DFT results

zincblende boron phosphide (space group F-43m), substitutional silicon on the boron site (SiB), charge state +1 | HSE | diagonal element of the isotropic on-site force-constant matrix of Si: 24.1 eV/Å²
O⁻ formation from gaseous RuO(OH)2 by electron-induced ion-pair dissociation, leaving Ru(OH)2⁺ | CCSD(T)//ωB97X-D3(BJ) (remark: not checked against measurements; some of this molecule's thresholds have a large triples correction; a ground state's spin is unsure) | thermodynamic energy threshold E_thr at 0 K: 12.05 eV
amorphous In-Ga-Zn oxide (In:Ga:Zn = 2:1:1), Zn atom (bonded to 5 O; to 4 O without the defect; 3.25 Å from the defect) at an O vacancy holding two H (charge +2; as one H on metal and a hydroxyl; the missing O was bonded to 1 In, 1 Ga and 2 Zn; nearest metals In at 1.8 Å, Zn at 2.0 Å, Zn at 2.2 Å, Ga at 2.4 Å and Zn at 3.6 Å) | HSE06 on r2SCAN geometries (remark: such values missed their lab check; a learned potential made the glass; the sign means little, as η is near 1) | ⁶⁷Zn NQCC (C_Q): -27.9 MHz
4H-SiC (space group P6₃mc) with 1.56% of the Si atoms replaced by Ga (7.6×10²⁰ cm⁻³), ordered array of neutral impurities on hexagonal (h) sites, 4 nearest-neighbor C, pure host's r2SCAN lattice, local symmetry 3m, spin-orbit coupling neglected | TASK on r2SCAN geometries (remark: not checked against measurements; another form is close in energy, and other methods may prefer it) | dopant scattering strength for holes 0.14 eV from the band edge at scattering vector 0.59 Å⁻¹, as rms matrix element times cell volume: 110 eV Å³
a-HfO2 (6.7 OH/nm²), O atom (in ClMoO2; bonded to Mo) of the adsorbed product of the step O-H* + MoO2Cl2 → O-MoO2Cl* + HCl, adsorbed at an areal density of 0.84/nm² | PBEsol ΔSCF on r2SCAN+rVV10 geometries (remark: its lab check passed, but had no case like this; one small patch, and a learned potential made the glass; the product may have lower forms) | binding energy E_b of the oxygen 1s level with respect to the vacuum level of the surface without adsorbates (calibrated to one measured line): 535.39 eV | XPS chemical shift of O 1s from the substrate component: 0.87 eV
rhombohedral indium gallium zinc oxide (space group R3m), substitutional zirconium on the zinc site (ZrZn), modeled as ordered, 1 x 10^20 defects per cm^3 of charge +2, ignoring phonon scattering by free carriers, mean over all directions | r2SCAN + T-matrix and Boltzmann transport (remark: this method missed its lab check on dopants that give free carriers; the defect's scattering is probably a little low; the real, disordered material conducts heat much less well; probably a little high, from the phonon mesh) | reduction in lattice thermal conductivity at 300 K: 12 % | extra thermal resistivity at T = 300 K: 5.3 m K/kW
SiMe3(NHSiMe3) adsorbed on bare α-MoO3(010), 0.77 intact molecules per nm² | r2SCAN+rVV10 (remark: not checked against measurements; the gap nearly closes, so it's sensitive to the cell and method) | adsorption energy, defined as E(adsorbate/surface) − E(surface) − E(free adsorbate): -0.54 eV
reaction of adsorbed Mo(CO)6 with adsorbed O to give adsorbed Mo(CO)5 and adsorbed CO2 on Mo(110) pre-covered with 4.6 O atoms per nm², 1.75 nm² of surface per periodic cell | harmonic transition-state theory on r2SCAN+rVV10//rev-vdW-DF2 (remark: the same calculation in rev-vdW-DF2 missed its lab check on clean surfaces' barriers; the barrier may be too high, as the path starts above the reactants' lowest state; may be too fast, as any rise to the separated fragments isn't counted) | log10 of the forward rate constant in site⁻¹ s⁻¹ at 200 °C and unit coverages: -8.1 | log10 of the forward rate constant in site⁻¹ s⁻¹ at 300 °C and unit coverages: -4.5 | log10 of the forward rate constant in site⁻¹ s⁻¹ at 400 °C and unit coverages: -2.0
N occupying the oxygen site in a-Ga2O3, on a threefold-coordinated O site with Ga neighbors at 1.83, 1.91 and 1.92 Å in the pristine host | DD-PBE0 (remark: a learned potential made the glass; not checked against measurements, and a related check on crystals missed; one site in one model) | O vacancy filling energy relative to ½N2 (q = 0 empty, q = -1 filled, E_F at the CBM, negative if exothermic): -1.74 eV | O vacancy filling energy relative to ½N2 (q = +2 empty, q = -1 filled, E_F at the CBM, negative if exothermic): -4.20 eV
amorphous Ga-Zn mixed oxide with a molar Ga-to-Zn ratio of 1:2, O atom (bonded to 4 Zn; 3.82 Å from the defect) at interstitial H (charge -1; as H on metal; nearest metals Zn at 1.7 Å, Zn at 1.7 Å, Zn at 2.8 Å, Ga at 2.8 Å and Zn at 3.1 Å) | HSE06 on r2SCAN geometries (remark: such values missed their lab check; a learned potential made the glass; usually not the lowest form at this charge) | ¹⁷O C_Q: 2.49 MHz
adsorbed layer of C atoms on Si-terminated TaSi2(10-12), 1.53 nm² of surface per periodic cell | rev-vdW-DF2 (remark: the surface itself rearranges; lies above a mixture of thinner and denser layers in rev-vdW-DF2) | WF at 7.9 per nm²: 4.86 eV | average QTAIM (Bader) charge per adsorbate at 7.9 nm⁻²: -2.02 e | WF at 9.8 per nm²: 4.74 eV | average QTAIM (Bader) charge per adsorbate at 9.8 nm⁻²: -2.07 e
amorphous SiO2 with a surface F density of 4.1 nm⁻², full inhibitor layer of aniline (bound by aniline + F* → C6H6N* + HF), grafting density 3.4 molecules/nm², 1.45 nm² simulation cell | ωB97M-V//r2SCAN+rVV10 (remark: r2SCAN+rVV10 missed its lab check on layers' densities and losses; one patch of a glass that a learned potential made; the full layer is unfavourable at 200 °C and 100 Pa; the slab has a lower form; this layer may not form) | reaction energy per molecule, averaged over the layer: 0.38 eV | reaction energy of putting back the most weakly held molecule: 0.36 eV